First-principles data

| compound | space group | case | theory | remark | result |
|---|---|---|---|---|---|
| cleavage of the Si–O bond by HF in water for the Si(OSiH$_3$)F$_2$-OSiH$_3$ cluster model of SiO$_2$ | - | 2 further explicit waters, etchant at 1 mol/L, associative path | B3LYP-D4/C-PCM | this method missed its lab check; rough, as its top isn't a saddle | Gibbs free energy increase at 25 °C between the two points that define the ωB97M-V barrier 60.2 kJ mol⁻¹ |
| otherwise H-covered Si(110) | - | reaction Ge2H6(g) → GeH3* + GeH3* (dissociative adsorption; GeH3 goes to the Si atom and GeH3 to the Ge atom) at two bonded surface atoms (bare Si and bare Ge), 1.25 nm² cell | rev-vdW-DF2//r2SCAN+rVV10 | r2SCAN+rVV10 missed its lab check on barriers; other bonds change too; the product isn't quite the equation's | reverse reaction barrier 0.79 eV |
| amorphous InGaZnO4 of low density (5.24 g/cm³) | - | In atom (neighbours O at 2.09, 2.10, 2.15, 2.29, 2.29 and 2.43 Å; nearest metal Zn at 2.98 Å; 4.87 Å from the defect) at an O vacancy holding one H (charge 0; as H on metal; the missing O was bonded to 2 Ga and 1 Zn; nearest metals Ga at 1.8 Å, Ga at 2.0 Å, Zn at 2.3 Å, In at 3.4 Å and In at 3.9 Å) | r2SCAN | a learned potential made the glass; it may ionize in a larger cell; this form is never the stable one in HSE06 | s-orbital spin population in the atom's PAW sphere 0.004 electrons; p spin population ρ$_p$ inside the atom's PAW sphere 0.002 electrons; local d spin magnetization in the PAW sphere 0.001 electrons |
| single Cu adatom on uncoated InP(110) | - | - | rev-vdW-DF2 | the same calculation in r2SCAN+rVV10 missed its lab check on barriers | lowest-barrier direction's hop activation energy 0.268 eV; adatom migration barrier for hopping in the second most favourable direction 0.821 eV |
| CoSi2 | Fm-3m | free-standing 0.61 nm thick (111) film, 6 atomic layers, both faces Si-terminated and cut 0.77 Å above the next Co layer, with 8.2 F atoms/nm² adsorbed in an ordered layer on the top face | RPBE on rescaled r2SCAN geometries | - | Fermi-level DOS normalized per conductor atom 0.291 states/(eV atom) |
| polar dissociation of an isolated CoF$_4$ molecule to CoF$_3$⁺ and F⁻ by electron impact | - | - | ωB97M-V//ωB97X-D3(BJ) | not checked against measurements; a ground state's spin is unsure | 0 K thermochemical threshold energy 11.51 eV |
| bare W(110) slab | - | reaction Al(iBu)3 → C12H26Al* + H* (by C-H scission; Al(iBu)3 = triisobutylaluminium), 1.48 nm² cell | RPBE//r2SCAN+rVV10 | not checked against measurements | reaction energy to the adsorbed products relative to the separated reactants (annealed surface) -0.97 eV |
| bare β-Si$_3$N$_4$(10-10) slab | - | etch step *NH + HBr(g) → Br (on 1 Si) + *NH-H (HBr splitting its H-Br bond; once the site has reacted with 1 HBr), 1.32 nm² cell | RPBE//r2SCAN+rVV10 | not checked against measurements; other bonds change too | E(product) − E(separated reactants) -3.49 eV |
| amorphous SiO2 with 4.1 OH per nm² | - | Hf atom (in C8H20HfN2; bonded to 2 N, and to 2 O of the surface) of the adsorbed product of the step O-H* + O-Hf(NEt2)3* → (O)2Hf(NEt2)2* + HNEt2 (earlier: Hf(NEt2)4 binds at O-H and loses NEt2 as HNEt2), coverage 0.69 per nm² | r2SCAN on r2SCAN+rVV10 geometries | one small patch, and a learned potential made the glass; the surface is metastable, as it has a lower form; the product may have lower forms | Q$_{Bader}$ of Hf (ground state) 2.44 e; Hf Bader charge (core-hole state, incl. hole charge) 2.50 e; Bader electrons gained by the adsorbate upon core-hole creation (overestimates the charge transfer) 0.30 |
| elementary step MoO(C$_6$H$_6$)* + * → Mo(C$_6$H$_6$)* + O* on Mo(321) | - | - | rev-vdW-DF2 | this method missed its lab check; only an estimate, as no saddle converged | activation energy from the adsorbed reactant 0.72 eV |
| wurtzite Al0.75Sc0.25N with Be on 12.5% of the cation sites and compensating vacancies on 4.17% of the N sites | - | stress-free, one quasi-random Al30Sc12Be6N46 cell, single domain | r2SCAN+rVV10 | this method missed its lab check | piezoelectric charge coefficient (d31) -6.4 pm/V; piezoelectric charge coefficient (d15) -1.8 pm/V |
| single Al atom on free-standing graphene with a V_C monovacancy, 4% biaxial tensile strain | - | - | HSE06+rVV10 on r2SCAN+rVV10 geometries | not checked against measurements; leaving the opening costs more | barrier to cross the sheet from its landing position 0.00 eV |
| Ga-Zn-O in the amorphous phase (Ga:Zn at. ratio 5:1) | - | O atom (bonded to 3 Ga; 3.78 Å from the defect) at an O vacancy holding one H (charge +1; as H on metal; the missing O was bonded to 3 Ga; nearest metals Ga at 1.8 Å, Ga at 2.0 Å, Ga at 2.0 Å, Zn at 3.2 Å and Ga at 3.4 Å) | HSE06 on r2SCAN geometries | such values missed their lab check; a learned potential made the glass; includes a lasting rearrangement of the glass | ¹⁷O quadrupole coupling constant (C_Q) 5.64 MHz |
| monoclinic HfO$_2$ | - | nearest-neighbor C$_{O}$–H$_{i}$ pair, charge 0, spin 1/2, on the O site with 3 Hf at a mean 2.08 Å, about C1 symmetry | r2SCAN on HSE06 geometries | this charge is never the stable one | N↑ − N↓ summed over all C atoms 0.68 electrons; N↑ − N↓ summed over all H atoms 0.06 electrons; N↑ − N↓ summed over all Hf atoms 0.07 electrons; N↑ − N↓ summed over all O atoms 0.18 electrons |
| reaction Ni(EtCp)* → Ni(cyclo[C(CHCH3)CHCHCHCH])* + H* on Si-terminated NiSi2(111) | - | - | harmonic transition-state theory on rev-vdW-DF2 | this method missed its lab check on barriers | log10 of the forward rate constant in s⁻¹ at 200 °C 5.0; log10 of the forward rate constant in s⁻¹ at 300 °C 6.5; log10 of the forward rate constant in s⁻¹ at 400 °C 7.6 |
| the gas-phase dissociative electron attachment e⁻ + dmbd → CH3C(CH2)C(CH)CH3 + H⁻ | - | parent molecule: 2,3-dimethyl-1,3-butadiene | PBE0-D3(BJ)//ωB97X-D3(BJ) | not checked against measurements | 0 K thermochemical threshold energy 4.02 eV |
| Nb substitutional at the Ti site of freestanding single-layer TiS$_3$ | - | - | rev-vdW-DF2 | such values missed their lab check | charge-state transition level (+1/0) referenced to the VBM -0.06 eV; charge-state transition level (+1/0) under the CBM 0.36 eV; vacuum-aligned ε(+1/0) -5.64 eV |
| surface reaction between Al(CH3)3Cl* and RuCl3* giving Al(CH3)2Cl* and Ru(CH3)Cl3* on ruthenium (0001) | - | - | harmonic transition-state theory on rev-vdW-DF2 | this method missed its lab check on barriers; the barrier may be far too high, as the path may not begin at the reactant's lowest pose; the path may not begin at the reactant's pose; only an estimate, as no saddle converged | common logarithm of the rate constant of the back reaction in s⁻¹ per site, at 300 °C and unit coverages 2.1 |
| an O vacancy in amorphous In-Ga-Zn oxide (In:Ga:Zn = 4:1:1) | - | mean over O sites bonded to 3 In + 1 Zn | r2SCAN | a learned potential made the glass; not checked against measurements | energy relative to the average O site, charge +2 0.03 eV |
| layered hexagonal Al$_{0.75}$Sc$_{0.25}$N (layers constrained to be planar) doped with 12.5% Mg on the cation sublattice and charge-compensated by 4.17% vacancies on the N sublattice | - | stress-free, one quasi-random Al30Sc12Mg6N46 cell | r2SCAN | not checked against measurements | energy relative to the wurtzite phase 53.9 meV per formula unit |
| hexagonal Ti$_5$Si$_3$ | P6$_3$/mcm | Pt$_{Si}$ defect, rich limits set by the pure elements or spontaneous vacancies, ignoring other compounds | r2SCAN | not checked against measurements; a lower electronic state may exist | dissolution energy of Pt from bulk Pt (Ti-rich) -1.73 eV; dissolution energy of Pt from bulk Pt (Si-rich) 0.45 eV |
| hafnon (HfSiO$_4$) | - | V$_{O}$ defect, net spin 1 μB at charge +1 and 0 μB at charge 0 | r2SCAN | one charge is never the lowest (negative U) | mass-weighted atomic displacement between the relaxed +1 and 0 charge states 3.19 amu^½ Å; largest single-atom relaxation between charge states +1 and 0 0.25 Å |
| orthorhombic NiSi | Pnma | neutral V$_{Ni}$ defect, rich limits set by the pure elements or spontaneous vacancies, ignoring other compounds | r2SCAN | not checked against measurements | formation energy under Ni-rich conditions 2.06 eV; formation energy under Si-rich conditions 1.11 eV |
| the reaction HN(CH3)2* → N(CH3)2* + H* on Cu(111) | - | - | rev-vdW-DF2 | not checked against measurements | ΔE$_r$ (each adsorbed species calculated separately) 0.72 eV |
| In-Ga-O in the amorphous phase (In:Ga at. ratio 1:2) | - | Ga atom (bonded to 5 O at 1.80 to 2.17 Å), defect-free, quenched sample 1 | r2SCAN | such values missed their lab check; a learned potential made the glass | NQCC C_Q for Ga-71 -27.7 MHz; asymmetry η$_Q$ of the quadrupole coupling tensor 0.45 |
| amorphous Al$_2$O$_3$ with 7.2 OH/nm² | - | reaction O-H* + SiMe2(nBu)(NMe2) → O-SiMe2(nBu)* + HNMe2 (SiMe2(nBu)(NMe2) = butyl(dimethylamino)dimethylsilane), 2.22 nm² cell | optB88-vdW//r2SCAN+rVV10 | r2SCAN+rVV10 missed its lab check on barriers; a lower path may exist; one patch of a glass that a learned potential made; the slab has a lower form | transition-state energy relative to the adsorbed state 1.01 eV; apparent barrier (transition state vs. separated reactants) -0.59 eV |
| Sc-doped ZnO (P63mc, 6.25% of Zn sites substituted, 2.6×10²¹ cm⁻³) | - | periodic array of neutral dopants, at the undoped r2SCAN lattice, no spin-orbit coupling | LAK on r2SCAN geometries | not checked against measurements | calculated undoped host band gap 1.464 eV |
| (111)-cut slab of cubic ZrO$_2$ (P-43m) with 8 cationic layers and vacuum on both sides | - | bare, held to its symmetry | r2SCAN+rVV10 | not checked against measurements; keeps its phase only while its symmetry is held | tensile (+) or compressive (−) surface stress along the cell's 7.22 Å axis 5.33 N/m; tension-positive surface stress at right angles to the cell's 7.22 Å side 5.33 N/m; shear surface stress along the 7.22 Å cell edge (absolute value) 0.00 N/m |
| cubic Al$_3$Sc | Pm-3m | O$_{i}$ defect, under 1 bar each of H2O and H2, if no compound forms | RPBE on rescaled r2SCAN geometries | not checked against measurements; beyond the dilute limit, so only a formal value | log10 of the oxygen solubility (atoms per host atom) at 100 °C 2.2; log10 of the oxygen solubility (atoms per host atom) at 400 °C 0.4; log10 of the oxygen solubility (atoms per host atom) at 800 °C -0.3 |
| hexagonal Y$_5$Ir$_3$ | P6$_3$/mcm | r2SCAN structure | LAK | the structure isn't fully relaxed | specific Sharvin conductance, (0001) plane 0.272 ×10¹⁵ S/m²; specific Sharvin conductance, (10-10) plane 0.212 ×10¹⁵ S/m²; specific Sharvin conductance, (11-20) plane 0.212 ×10¹⁵ S/m²; specific Sharvin conductance, (10-11) plane 0.253 ×10¹⁵ S/m² |
| clean strained-Si (001) surface (2×1, +1.5% in-plane strain) | - | reaction Si2H6(g) → Si2H5* + H* (dissociative adsorption) at the two atoms of one dimer (bare Si and bare Si), 2.44 nm² cell | RPBE//r2SCAN+rVV10 | not checked against measurements | E$_{ads}$ before reaction (negative = bound) 0.12 eV; energy of the product relative to the separated reactants -1.63 eV |
| isolated Al⁰–Ca⁰ atom pair | - | lowest electronic state found, relative to the separate atoms | scalar-relativistic Hartree-Fock | not checked against measurements | potential energy of interaction with the atoms 0.15 Å apart 9331.6 eV; potential energy of interaction with the atoms 0.2 Å apart 5365.8 eV; potential energy of interaction with the atoms 0.25 Å apart 3375.5 eV; potential energy of interaction with the atoms 0.3 Å apart 2297.3 eV; potential energy of interaction with the atoms 0.35 Å apart 1662.4 eV; potential energy of interaction with the atoms 0.4 Å apart 1191.7 eV |